First-principles data

Formula & Symmetry & Case & Theory & Remark & Result \\
\hline
cubic Al & Fm-3m & Te on a lattice site (Te_Al) & RPBE + defect scattering theory & - & residual resistivity in the dilute limit 1.98 μΩ cm per at.% \\
InGaZnO4 in a low-density amorphous state at 5.24 g/cm³ & - & O atom (bonded to 2 In and 1 Zn; 3.01 Å from the defect) at an O vacancy (charge +2; the missing O was bonded to 1 In, 1 Ga and 1 Zn; nearest metals In at 1.8 Å, Zn at 2.1 Å, Ga at 2.5 Å, Zn at 2.8 Å and Zn at 3.1 Å) & LAK on r2SCAN geometries & such values missed their lab check; a learned potential made the glass; includes a lasting rearrangement of the glass & quadrupole coupling C_Q of ¹⁷O 5.59 MHz \\
interstitial H in amorphous In-Ga-Zn oxide (In:Ga:Zn = 3:1:2) & - & mean over sites & r2SCAN & a learned potential made the glass; not checked against measurements; the RPA puts such levels lower in energy & transition level below conduction band (+1/-1, counting only the hydride at -1) -1.26 eV \\
Ru(CH3C(O)CHC(CH2)O)(acac)(CO)2 adsorbed on Ru(0001) precovered with 15.7 Si per nm² & - & 1.59 nm² cell, acac: acetylacetonate & r2SCAN+rVV10//rev-vdW-DF2 & the same calculation in rev-vdW-DF2 missed its lab check on clean surfaces; an adsorbed state may be short-lived; the search may have missed a lower arrangement of the layer & formation energy (against Ru(s), CH4(g), H2O(g) and H2(g)) 12.61 eV; change in adsorption energy from the clean surface (positive if weaker) 1.19 eV \\
the reaction MoOCl3* + Al* → MoOCl2* + AlCl* on Mo(110) & - & - & r2SCAN+rVV10//rev-vdW-DF2 & the same calculation in rev-vdW-DF2 missed its lab check; the saddle is mainly another motion than the bond's breaking; further bonds break past the saddle & activation barrier from the separately adsorbed reactants 0.64 eV \\
gas-phase reaction Si(CH3)3(OC(CF3)(CHC(CF3)(O))) → Si(CH3)3(OH) + CF3CCC(CF3)O & - & - & RPBE//PBE0-D3(BJ) & not checked against measurements & reaction enthalpy at 298 K 133.8 kJ/mol \\
beta-N4Si3 & P6_3/m & substitutional Mg impurity at the Si site (Mg_Si), charge 0, Cs symmetry, local vibrational mode: the highest of 6, mostly of atoms other than the defect's Mg & PBEsol at r2SCAN's lattice & may lie within the host's longitudinal optical band & harmonic wavenumber 1156 cm-1 \\
surface-bound NH on the (111) facet of platinum & - & 1.29 nm² cell & RPBE//rev-vdW-DF2 & - & mean formation energy per adsorbate (0.8 per nm², against NH3(g) and H2(g)) 0.77 eV; mean formation energy per adsorbate (2.3 per nm², against NH3(g) and H2(g)) 0.84 eV; mean formation energy per adsorbate (4.7 per nm², against NH3(g) and H2(g)) 1.09 eV; mean formation energy per adsorbate (7.0 per nm², against NH3(g) and H2(g)) 1.38 eV; mean formation energy per adsorbate (14.8 per nm², against NH3(g) and H2(g)) 2.65 eV \\
tetragonal (P42/nmc) HfO2 with Si on 6.25% of the cation sites, the dopants occupying adjacent cation planes in turn, normal to the c axis of the polar phase & - & stress-free, Hf30Si2O64 cell & PBEsol & not checked against measurements; the tetragonal cell is distorted, and is tetragonal only on average & shortest edge of the pseudocubic cell 5.020 Å; middle edge of the pseudocubic cell 5.046 Å; longest edge of the pseudocubic cell 5.187 Å \\
Si0.5Ge0.5(100)-(2×1), with one Cl on each dimer atom & - & reaction BCl3 → BCl2* + Cl* (with further changes of bonds, opening one of the surface's Si-Ge bonds), 1.22 nm² cell, gas at 10 Pa & transition-state theory on r2SCAN+rVV10 & this method missed its lab check on sticking probabilities; one random arrangement of the alloy; other bonds change too & log10 of the reverse rate constant in s⁻¹ (250 °C) 5.9 \\
gaseous BH2(iPr) & - & name: isopropylborane & ωB97X-D3(BJ) & - & B-H distance (center to ligand) 1.203 Å; B-C distance (center to ligand) 1.558 Å; C-B-H angle 121 degrees; H-B-H angle 118 degrees \\
wurtzite AlN with Li on 8.33% of the cation sites and Ta on 8.33% of the cation sites & - & stress-free, one quasi-random Al40Li4Ta4N48 cell, single domain & r2SCAN+rVV10 & - & clamped-ion piezoelectric constant e33 -0.38 C/m²; internal-strain part of the piezoelectric constant e33 2.58 C/m²; clamped-ion elastic constant C33 430 GPa \\
gaseous VOBr & - & name: bromooxovanadium & B2GP-PLYP-D3(BJ)//ωB97X-D3(BJ) & not checked against measurements & adiabatic ionization energy 8.40 eV; vertical electron affinity 1.54 eV; adiabatic electron affinity 1.69 eV; anion vertical detachment energy 1.76 eV \\
orthorhombic Si2Ti & Cmcm & randomly located oxygen interstitial defects (O_i), 3.0 per 100 lattice sites & LDA on PBEsol geometries & - & density of states at the Fermi level 0.31 states/(eV atom) \\
SnCl(g) + e⁻ → Sn⁻(g) + Cl(g) & - & - & PBE0-D3(BJ)//ωB97X-D3(BJ) & not checked against measurements & thermochemical threshold energy at 0 K 2.64 eV \\
amorphous indium-zinc oxide (1:1 In:Zn) & - & In atom (bonded to 6 O at 2.12 to 2.35 Å), defect-free, quenched sample 2 & LAK on r2SCAN geometries & such values missed their lab check, which had only other elements; a learned potential made the glass & quadrupole coupling C_Q of ¹¹⁵In 225 MHz \\
conversion of adsorbed IrCl(CO)3 and adsorbed silicon into adsorbed Ir(CO)3 and adsorbed SiCl on Ir(111) & - & - & r2SCAN+rVV10//rev-vdW-DF2 & this method puts whole depositions too far uphill & reaction energy (each species adsorbed separately) -0.66 eV \\
clean (100) surface of silicon with p(2×2) ordering of buckled dimers & - & Cl atom (bonded to Si of the surface; one of 2 alike) of reacted WOCl4 (split into Cl2OW (on Si) and 2 × Cl (on Si)), coverage 0.85 per nm² & r2SCAN on r2SCAN+rVV10 geometries & other products may be lower & Bader charge of Cl (ground state) -0.75 e; Bader charge of Cl (with the core hole, counting its charge) -0.03 e; adsorbate's gain of Bader electrons with the core hole (which overstates the charge transfer) 0.18; range of the initial-state Cl 2p3/2 shifts over the like atoms (highest less lowest) 0.18 eV \\
Si dangling bond (backed by two O and one Si) with added F near the interface of SiO2 on Si(111) & - & 1.4 Å into the amorphous SiO2 from interface 1 & HISS & one site in one model; shallow levels aren't counted; a lower structure may be missing & stable charge across the gap of Si 0.00 e \\
amorphous In-Ga-Zn oxide (In:Ga:Zn = 3:1:1) & - & In atom (bonded to 5 O at 2.02 to 2.30 Å), defect-free, quenched sample 3 & r2SCAN & such values missed their lab check, which had only other elements; a learned potential made the glass; the sign means little, as η is near 1 & quadrupole coupling C_Q of ¹¹⁵In -348 MHz; field-gradient asymmetry η 0.97 \\
gaseous GaMe2(OSiH3)⁻ & - & doublet, anion of: dimethyl(siloxo)gallium & ωB97X-D3(BJ) & - & zero-point energy 2.700 eV \\
reaction Rh(EtCp)* → Rh(cyclo[C(CHCH3)CHCHCHCH])* + H* on Rh(111) precovered with 3.0 I per nm² & - & 1.01 nm² cell & optB88-vdW//rev-vdW-DF2 & the same calculation in rev-vdW-DF2 missed its lab check on clean surfaces' barriers & activation barrier from the adsorbed reactant 0.99 eV; reverse activation barrier from the separately adsorbed products 1.02 eV; energy of the transition state less that on the clean surface, both relative to the gas 0.14 eV \\
splitting of the Si–Si bond of the SiGe model cluster SiH2(OH)-Si(SiH3)2GeH3 on reaction with the F⁻ anion under aqueous conditions & - & 3 further explicit waters, etchant at 1 mol/L, associative path & ωB97M-V/SMD//B3LYP-D4 & this method missed its lab check; the vibrations don't confirm a saddle & electronic energy of the second transition state relative to the separated reactants (Si-Si breaks) -54.1 kJ/mol \\
Si4O5N2/Si(001) stack & - & mean line of the regular Si atoms inside the amorphous Si4O5N2 in a stack & PBEsol ΔSCF on HSE06 geometries & one small model of the interface; includes this model's interface dipole & core-level Si 2p binding energy (from the valence band maximum of Si, calibrated to one measured line) 103.01 eV \\